DFT results

Within r²SCAN+U fit to orders, Monte Carlo, cubic Mn2In2O7 (Fd-3m) (transition: Curie) is found to have a Curie temperature from exchange parameters fitted to energies of magnetic configurations of 132 K. Measurements on it find a Curie temperature of 120 K (pyrochlore).